## m-hafnia, complex of C incorporated on the O sublattice and Sn incorporated on the Hf sublattice, ground-state configuration in each charge state
hybrid DFT (HSE06) results
remark: not checked against measurements
ΔE^f (q = +4, EF = Ev, hydrostatic, ΔV/V0 = -1.5%): 229 meV
ΔE^f (q = +4, EF = Ev, hydrostatic, ΔV/V0 = +1.5%): -300 meV
strain-induced shift in formation energy under -2% in-plane biaxial strain on (001), q = +4, EF = E_VBM: -96 meV
strain-induced shift in formation energy under +2% in-plane biaxial strain on (001), q = +4, EF = E_VBM: -384 meV
formation energy change ΔE_form at the VBM for defect charge +4 (uniaxial stress ∥ [100], -1% strain): -87 meV
formation energy change ΔE_form at the VBM for defect charge +4 (uniaxial stress ∥ [100], +1% strain): 66 meV

## zinc-blende GaAs [F-43m], Ga on As's site next to Si on As's site, in its lowest form at each charge
hybrid DFT (HSE06) results
remark: the spin is unsure
ΔE^f (q = 0, hydrostatic, ΔV/V0 = -1.5%): 49 meV
ΔE^f (q = 0, hydrostatic, ΔV/V0 = +1.5%): -55 meV
formation energy shift for q = 0 under -2% in-plane biaxial strain on (001), energetically preferred orientation: -165 meV
formation energy shift for q = 0 under +2% in-plane biaxial strain on (001), energetically preferred orientation: -172 meV
formation energy at -1% strain under [110] uniaxial stress relative to the unstrained crystal, charge state 0, energetically most favourable orientation: -45 meV
formation energy at +1% strain under [110] uniaxial stress relative to the unstrained crystal, charge state 0, energetically most favourable orientation: -69 meV

## low quartz (silicon dioxide), complex of Ga incorporated on the Si sublattice and Li in an interstitial position, ground-state configuration in each charge state
hybrid DFT (HSE06) results
remark: not checked against measurements
ΔE^f (q = 0, hydrostatic, ΔV/V0 = -1.5%): 50 meV
ΔE^f (q = 0, hydrostatic, ΔV/V0 = +1.5%): -46 meV
change in defect formation energy at -2% biaxial strain in the (001) plane for charge state 0: 161 meV
change in defect formation energy at +2% biaxial strain in the (001) plane for charge state 0: -149 meV
formation energy at -1% strain under [100] uniaxial stress relative to the unstrained crystal, charge state 0, energetically most favourable orientation: 13 meV
formation energy at +1% strain under [100] uniaxial stress relative to the unstrained crystal, charge state 0, energetically most favourable orientation: -50 meV

## β-silicon nitride, complex of C incorporated on the N sublattice and C incorporated on the Si sublattice, ground-state configuration in each charge state
hybrid DFT (HSE06) results
remark: the supercell may bias an open shell's anisotropy; not checked against measurements
ΔE^f (q = 0, hydrostatic, ΔV/V0 = -1.5%): -185 meV
ΔE^f (q = 0, hydrostatic, ΔV/V0 = +1.5%): 177 meV
change in defect formation energy at -2% biaxial strain in the (001) plane for charge state 0: -263 meV
change in defect formation energy at +2% biaxial strain in the (001) plane for charge state 0: 196 meV
formation energy at -1% strain under [100] uniaxial stress relative to the unstrained crystal, charge state 0, energetically most favourable orientation: -53 meV
formation energy at +1% strain under [100] uniaxial stress relative to the unstrained crystal, charge state 0, energetically most favourable orientation: 12 meV

## 4H-silicon carbide, complex of a C-on-Si antisite defect and P incorporated on the Si sublattice, ground-state configuration in each charge state
hybrid DFT (HSE06) results
remark: not checked against measurements
ΔE^f (q = -1, EF = Ev, hydrostatic, ΔV/V0 = -1.5%): -157 meV
ΔE^f (q = -1, EF = Ev, hydrostatic, ΔV/V0 = +1.5%): 148 meV
strain-induced shift in formation energy under +2% in-plane biaxial strain on (001), q = -1, EF = E_VBM: 65 meV
formation energy at -1% strain under [100] uniaxial stress relative to the unstrained crystal, charge state -1, energetically most favourable orientation, Fermi level at the valence band maximum: -234 meV
formation energy at +1% strain under [100] uniaxial stress relative to the unstrained crystal, charge state -1, energetically most favourable orientation, Fermi level at the valence band maximum: -75 meV

## germanium (Ge), In-vacancy complex, ground-state configuration in each charge state
hybrid DFT (HSE06) results
remark: the spin is unsure
ΔE^f (q = -1, EF = Ev, hydrostatic, ΔV/V0 = -1.5%): -116 meV
ΔE^f (q = -1, EF = Ev, hydrostatic, ΔV/V0 = +1.5%): 102 meV
strain-induced change in formation energy of the defect in charge state -1 with the Fermi level at the valence band maximum, most favourable orientation, (001) biaxial strain of -2%: -358 meV
strain-induced change in formation energy of the defect in charge state -1 with the Fermi level at the valence band maximum, most favourable orientation, (001) biaxial strain of +2%: -51 meV
formation energy at -1% strain under [110] uniaxial stress relative to the unstrained crystal, charge state -1, energetically most favourable orientation, Fermi level at the valence band maximum: -175 meV
formation energy at +1% strain under [110] uniaxial stress relative to the unstrained crystal, charge state -1, energetically most favourable orientation, Fermi level at the valence band maximum: -57 meV

## ordered Hf0.5Zr0.5O2 [Pc], complex of W incorporated on the Hf sublattice and Y incorporated on the Zr sublattice, atomically ordered alloy, global-minimum geometry for each charge state q
hybrid DFT (HSE06) results
remark: the supercell may bias an open shell's anisotropy; not checked against measurements
ΔE^f (q = 0, hydrostatic, ΔV/V0 = -1.5%): 44 meV
ΔE^f (q = 0, hydrostatic, ΔV/V0 = +1.5%): -48 meV
change in defect formation energy at -2% biaxial strain in the (001) plane for charge state 0: 50 meV
ΔEf (q = 0) at -1% strain under uniaxial stress along [100]: 1 meV
ΔEf (q = 0) at +1% strain under uniaxial stress along [100]: -6 meV

## indium(III) phosphide (InP), complex of Be incorporated on the In sublattice and a P-on-In antisite defect, ground-state configuration in each charge state
hybrid DFT (HSE06) results
ΔE^f (q = +1, EF = Ev, hydrostatic, ΔV/V0 = -1.5%): -261 meV
ΔE^f (q = +1, EF = Ev, hydrostatic, ΔV/V0 = +1.5%): 244 meV
strain-induced change in formation energy of the defect in charge state +1 with the Fermi level at the valence band maximum, most favourable orientation, (001) biaxial strain of -2%: -270 meV
strain-induced change in formation energy of the defect in charge state +1 with the Fermi level at the valence band maximum, most favourable orientation, (001) biaxial strain of +2%: 423 meV
formation energy at -1% strain under [110] uniaxial stress relative to the unstrained crystal, charge state +1, energetically most favourable orientation, Fermi level at the valence band maximum: -34 meV
formation energy at +1% strain under [110] uniaxial stress relative to the unstrained crystal, charge state +1, energetically most favourable orientation, Fermi level at the valence band maximum: 102 meV

## aluminum nitride (AlN), complex of Ca incorporated on the Al sublattice and O incorporated on the N sublattice, ground-state configuration in each charge state
hybrid DFT (HSE06) results
remark: not checked against measurements
ΔE^f (q = 0, hydrostatic, ΔV/V0 = -1.5%): 206 meV
ΔE^f (q = 0, hydrostatic, ΔV/V0 = +1.5%): -203 meV
change in defect formation energy at -2% biaxial strain in the (001) plane for charge state 0: 499 meV
change in defect formation energy at +2% biaxial strain in the (001) plane for charge state 0: -531 meV
formation energy at -1% strain under [100] uniaxial stress relative to the unstrained crystal, charge state 0, energetically most favourable orientation: 64 meV
formation energy at +1% strain under [100] uniaxial stress relative to the unstrained crystal, charge state 0, energetically most favourable orientation: -107 meV

## gallium(III) nitride (GaN), complex of Sn incorporated on the Ga sublattice and the Ga vacancy, ground-state configuration in each charge state
hybrid DFT (HSE06) results
remark: not checked against measurements
ΔE^f (q = -1, EF = Ev, hydrostatic, ΔV/V0 = -1.5%): 149 meV
ΔE^f (q = -1, EF = Ev, hydrostatic, ΔV/V0 = +1.5%): -161 meV
strain-induced shift in formation energy under -2% in-plane biaxial strain on (001), q = -1, EF = E_VBM: 248 meV
strain-induced shift in formation energy under +2% in-plane biaxial strain on (001), q = -1, EF = E_VBM: -524 meV
formation energy at -1% strain under [100] uniaxial stress relative to the unstrained crystal, charge state -1, energetically most favourable orientation, Fermi level at the valence band maximum: -2 meV
formation energy at +1% strain under [100] uniaxial stress relative to the unstrained crystal, charge state -1, energetically most favourable orientation, Fermi level at the valence band maximum: -114 meV